First-principles data

Ga1 Rh1 Th1(10-10) slab (P-62m), 12.3 Å thick film
functional: DFT-r2SCAN
specific surface energy: 1.5 J/m²

α-MnTe (P63/mmc), (11-20) surface, 8.4 Å film
functional: SevenNet-l3i5 (machine-learned potential)
remark: not the ground state
specific surface energy: 0.5 J/m²

Bi1 Ga1 Ir1 Ni1(100) slab (Pmn21), 7.8 Å thick film
functional: DFT-PBEsol
specific surface energy: 1.0 J/m²

Mo2 Si6 W1 (Immm)
functional: MACE-MPA-0 (machine-learned potential)
K_0: 268 GPa

ordered In0.5Ga0.5Se0.75Te0.25 (R3m), neutral Te on the Se site (Te(Se)) (site 3 of 3), 32-site supercell, all Δμ = 0 relative to the elemental phases
functional: PBE+D3
remark: doubtful: it includes the strain energy of another functional's geometry
defect formation energy: 0.5 eV

FeTaSe4 (Cm), sheet, 1 layer
functional: PBE+D3(BJ)
work function Φ: 4.7 eV

ordered GeS0.2Te0.8(010) slab (Cm), 6.1 Å thick film
functional: DFT (LDA)
avg. NN distance r_NN: 2.577 Å
slab thickness between the outermost nuclei: 4.092 Å
shortest interatomic contact: 2.218 Å

tetragonal rutile tin dioxide(100) slab, 7.2 Å thick film
functional: HSE06@PBE
E_vac − E_CBM: 6.2 eV
measured: SnO2 (P42/mnm): electron affinity = 4.8 eV

orthorhombic nickel germanide(010) slab (Pnma), 3.5 Å thick film
functional: DFT-r2SCAN
work function Φ: 5.0 eV

Br2 Cd1 Cl4 Ge1, nanosheet
functional: DFT-r2SCAN
remark: doubtful: it includes the strain energy of another functional's geometry
mixing enthalpy ΔH_mix with respect to CdGeBr6 and CdGeCl6 in the same 2D structure: 2.166 meV per atom

TiSnSe (P3m1), (11-20) surface, 6.7 Å film
functional: DFT-PBEsol
specific surface energy: 0.8 J/m²

MnNiAs (F-43m)
functional: DFT-PBEsol
density of states N(E) averaged over approximately E_F ± 0.2 eV: 0.277 states/eV per atom
⟨v_F⟩: 6.430 10⁵ m/s
spin polarization near E_F: 99.39 %
highest spin moment of any atom: 3.591 μ_B

Co3 Rh1 Si4 (R3), Rh-site Ag (Ag(Rh)), +1.6% (0001) biaxial strain ({111} of the parent cubic lattice), 1 out of 4 replaced
functional: DFT-PBEsol
remark: doubtful: it includes the strain energy of another functional's geometry
energy of substitution: 3.0 eV

CsCl-type BeCo
functional: WC
calculated electronic band gap: 0.0 eV

Ag1 W4(110) slab (I4/mmm), 4.6 Å thick film
functional: DFT-PBEsol
specific surface energy: 2.4 J/m²

ordered InP0.6Sb0.4 (Cm)
functional: RPBE
calculated HOMO-LUMO gap: 0.034 eV